Computed values

PET-MAD-S 1.6 (machine-learned potential) predicts that Al3Ag3Cu [R3] has an elastic constant C44 of 27.15 GPa, a highest zone-centre vibration of the computed cell of 283.1 cm⁻¹, an energy of mixing from Ag4Al3 and Cu4Al3 in the R3 structure of 24.41 meV/atom, a Poisson's ratio (Hill average) of 0.367, a longitudinal speed of sound in a polycrystal of 4.227 km/s and a transverse speed of sound in a polycrystal of 1.939 km/s.
MACE-MPA-0 (machine-learned potential) predicts that Ni2Si [P-62m] has an elastic constant C44 of 108.0 GPa, a Poisson's ratio (Hill average) of 0.329, a longitudinal speed of sound in a polycrystal of 6.346 km/s, a transverse speed of sound in a polycrystal of 3.205 km/s and an elastic Debye temperature of 480.9 K.
DFT (PBEsol) gives CrLiSe2 [R-3m] an elastic constant C44 of 26.87 GPa, a largest spin moment on one atom of 2.934 μB, a Poisson's ratio (Hill average) of 0.251, a longitudinal speed of sound in a polycrystal of 4.444 km/s, a transverse speed of sound in a polycrystal of 2.562 km/s and an elastic Debye temperature of 324.2 K.
MACE-MPA-0 (machine-learned potential) predicts that AlPdTi [P6_3/mmc] has an elastic constant C44 of 30.49 GPa, a Poisson's ratio (Hill average) of 0.339, a longitudinal speed of sound in a polycrystal of 5.409 km/s, a transverse speed of sound in a polycrystal of 2.671 km/s and an elastic Debye temperature of 358.9 K.
SevenNet-l3i5 (machine-learned potential) gives MnFeAl4 [P4/mmm] an elastic constant C44 of 98.51 GPa, a Poisson's ratio (Hill average) of 0.333, a longitudinal speed of sound in a polycrystal of 6.802 km/s, a transverse speed of sound in a polycrystal of 3.406 km/s and an elastic Debye temperature of 484.0 K.
MACE-MPA-0 (machine-learned potential) predicts that ThNa2As2 [P-3m1] has an elastic constant C44 of 27.83 GPa, a Poisson's ratio (Hill average) of 0.275, a longitudinal speed of sound in a polycrystal of 3.889 km/s, a transverse speed of sound in a polycrystal of 2.167 km/s and an elastic Debye temperature of 240.3 K.
MACE-MPA-0 (machine-learned potential) gives Hf5Mn4Ga [P4/mmm] an elastic constant C44 of 70.69 GPa, a Poisson's ratio (Hill average) of 0.286, a longitudinal speed of sound in a polycrystal of 4.230 km/s, a transverse speed of sound in a polycrystal of 2.316 km/s and an elastic Debye temperature of 302.1 K.
PET-OMat-S (machine-learned potential) gives Al6Zn3La2 [P-62m] an elastic constant C44 of 47.14 GPa, a Poisson's ratio (Hill average) of 0.217, a longitudinal speed of sound in a polycrystal of 5.371 km/s, a transverse speed of sound in a polycrystal of 3.229 km/s and an elastic Debye temperature of 388.8 K.
MACE-MPA-0 (machine-learned potential) gives HfZrN2O [I4mm] an elastic constant C44 of 17.16 GPa, a Poisson's ratio (Hill average) of 0.390, a longitudinal speed of sound in a polycrystal of 5.371 km/s, a transverse speed of sound in a polycrystal of 2.284 km/s and an elastic Debye temperature of 294.2 K.
PET-OMat-S (machine-learned potential) predicts that Cr3WZr2 [R-3m] has an elastic constant C44 of 56.60 GPa, a highest zone-centre vibration of the computed cell of 327.2 cm⁻¹, a Poisson's ratio (Hill average) of 0.343, a longitudinal speed of sound in a polycrystal of 5.292 km/s, a transverse speed of sound in a polycrystal of 2.588 km/s and an elastic Debye temperature of 343.4 K.
MACE-MPA-0+D3(BJ) (machine-learned potential) predicts that MgCs2Cl4 [I4/mmm] has an elastic constant C44 of 5.00 GPa, a Poisson's ratio (Hill average) of 0.312, a longitudinal speed of sound in a polycrystal of 3.257 km/s, a transverse speed of sound in a polycrystal of 1.703 km/s and an elastic Debye temperature of 179.7 K.
EAM (force field) predicts that NiPdCo6 [P3m1] has an elastic constant C44 of 55.21 GPa, a Poisson's ratio (Hill average) of 0.349, a longitudinal speed of sound in a polycrystal of 5.298 km/s, a transverse speed of sound in a polycrystal of 2.550 km/s and an elastic Debye temperature of 376.1 K.
MACE-MPA-0 (machine-learned potential) gives ZnCo2Ge [P4/mmm] an elastic constant C44 of 93.47 GPa and a Poisson's ratio (Hill average) of 0.334.
PET-OMat-S (machine-learned potential) gives HfTaAg [P4/nmm] an elastic constant C44 of 70.60 GPa, a Poisson's ratio (Hill average) of 0.311, a longitudinal speed of sound in a polycrystal of 3.896 km/s, a transverse speed of sound in a polycrystal of 2.040 km/s and an elastic Debye temperature of 254.0 K.
MACE-MPA-0+D3(BJ) (machine-learned potential) predicts that ordered BeGe0.5Si0.5As2 [I-4] has an elastic constant C44 of 57.41 GPa, a highest zone-centre vibration of the computed cell of 550.3 cm⁻¹, a Poisson's ratio (Hill average) of 0.287, a longitudinal speed of sound in a polycrystal of 5.648 km/s, a transverse speed of sound in a polycrystal of 3.089 km/s and an elastic Debye temperature of 383.5 K.
MACE-MPA-0+D3(BJ) (machine-learned potential) gives NiSrH6 [R-3m] an elastic constant C44 of 23.28 GPa, a Poisson's ratio (Hill average) of 0.279, a longitudinal speed of sound in a polycrystal of 4.754 km/s, a transverse speed of sound in a polycrystal of 2.634 km/s and an elastic Debye temperature of 418.1 K.
SevenNet-0 (machine-learned potential) gives Cd2CaTeO6 [R3] an elastic constant C44 of 46.52 GPa, a highest zone-centre vibration of the computed cell of 646.5 cm⁻¹, a Poisson's ratio (Hill average) of 0.316, a longitudinal speed of sound in a polycrystal of 5.382 km/s, a transverse speed of sound in a polycrystal of 2.792 km/s and an elastic Debye temperature of 388.7 K.
PET-OMAD-S (machine-learned potential) predicts that SnCuAg [I4/mmm] has an elastic constant C44 of 0.66 GPa, a Poisson's ratio (Hill average) of 0.445, a longitudinal speed of sound in a polycrystal of 3.337 km/s, a transverse speed of sound in a polycrystal of 1.048 km/s and an elastic Debye temperature of 136.2 K.
MACE-MPA-0 (machine-learned potential) gives V3FePt12 [P4/mmm] an elastic constant C44 of 133.0 GPa and a Poisson's ratio (Hill average) of 0.309.
PET-MAD-S 1.6 (machine-learned potential) predicts that Zn2SrF6 [P-31m] has an elastic constant C44 of 38.61 GPa, a Poisson's ratio (Hill average) of 0.338, a longitudinal speed of sound in a polycrystal of 5.047 km/s, a transverse speed of sound in a polycrystal of 2.499 km/s and an elastic Debye temperature of 345.0 K.
PET-MAD-S 1.6 (machine-learned potential) gives Ag8Y [I4/mmm] an elastic constant C44 of 36.95 GPa, a Poisson's ratio (Hill average) of 0.359, a longitudinal speed of sound in a polycrystal of 3.558 km/s, a transverse speed of sound in a polycrystal of 1.668 km/s and an elastic Debye temperature of 211.0 K.
PET-OMAD-S (machine-learned potential) predicts that In5NAs3Sb [R3m] has an elastic constant C44 of 15.94 GPa, a Poisson's ratio (Hill average) of 0.350, a Vickers hardness (empirical estimate) of 2.771 GPa, a longitudinal speed of sound in a polycrystal of 3.697 km/s, a transverse speed of sound in a polycrystal of 1.774 km/s and an elastic Debye temperature of 198.9 K.
HSE06 hybrid DFT predicts that MgS [P4_2/mnm] has an elastic constant C44 of 17.85 GPa and a Poisson's ratio (Hill average) of 0.377.
PET-OMAD-S (machine-learned potential) predicts that Al4Ru5Nb [P4/mmm] has an elastic constant C44 of 107.7 GPa, a Poisson's ratio (Hill average) of 0.281, a longitudinal speed of sound in a polycrystal of 6.417 km/s, a transverse speed of sound in a polycrystal of 3.541 km/s and an elastic Debye temperature of 491.4 K.
PET-OMat-S (machine-learned potential) predicts that wulfenite (PbMoO4) [I41/a] has an elastic constant C44 of 22.66 GPa, a Poisson's ratio (Hill average) of 0.345, a longitudinal speed of sound in a polycrystal of 3.840 km/s, a transverse speed of sound in a polycrystal of 1.868 km/s and an elastic Debye temperature of 250.5 K. When it is measured, the C44 is 26.7 GPa (single crystal), the Poisson's ratio is 0.348 (298 K, Hill average from single-crystal elastic constants, ultrasonic pulse), the longitudinal speed of sound is 3.66 km/s, the transverse speed of sound is 1.899 km/s (298 K, Hill average from single-crystal elastic constants, ultrasonic pulse) and the Debye temperature is 190 K (from elastic constants).
PET-MAD-S 1.6 (machine-learned potential) predicts that BiGa2Sr5 [I4/mcm] has an elastic constant C44 of 21.31 GPa and a Poisson's ratio (Hill average) of 0.253.
SevenNet-0 (machine-learned potential) predicts that Mo2TaCN2 [P-6m2] has an elastic constant C44 of 93.23 GPa, a Poisson's ratio (Hill average) of 0.355, a longitudinal speed of sound in a polycrystal of 7.218 km/s, a transverse speed of sound in a polycrystal of 3.418 km/s and an elastic Debye temperature of 521.0 K.
PET-OMat-S (machine-learned potential) gives TiZnBaSe4 [P4/nbm] an elastic constant C44 of 12.36 GPa, a Poisson's ratio (Hill average) of 0.268, a longitudinal speed of sound in a polycrystal of 3.088 km/s, a transverse speed of sound in a polycrystal of 1.740 km/s and an elastic Debye temperature of 184.5 K.
DFT (PBEsol) gives In2CuPSe2 [I-4m2] an elastic constant C44 of 34.23 GPa, a Poisson's ratio (Hill average) of 0.326, a longitudinal speed of sound in a polycrystal of 4.240 km/s, a transverse speed of sound in a polycrystal of 2.153 km/s and an elastic Debye temperature of 247.2 K.
PET-OMAD-S (machine-learned potential) predicts that Ga4Rh5Ti [P4/mmm] has an elastic constant C44 of 83.91 GPa, a Poisson's ratio (Hill average) of 0.345, a longitudinal speed of sound in a polycrystal of 5.212 km/s, a transverse speed of sound in a polycrystal of 2.534 km/s and an elastic Debye temperature of 355.4 K.
PET-OMAD-S (machine-learned potential) predicts that Cu2PtRh [R3m] has an elastic constant C44 of 58.26 GPa, a Poisson's ratio (Hill average) of 0.324, a longitudinal speed of sound in a polycrystal of 4.859 km/s, a transverse speed of sound in a polycrystal of 2.478 km/s and an elastic Debye temperature of 351.4 K.
SevenNet-0 (machine-learned potential) gives Au5YLa4 [P4/mmm] an elastic constant C44 of 10.52 GPa, a Poisson's ratio (Hill average) of 0.424, a longitudinal speed of sound in a polycrystal of 2.840 km/s, a transverse speed of sound in a polycrystal of 1.032 km/s and an elastic Debye temperature of 117.4 K.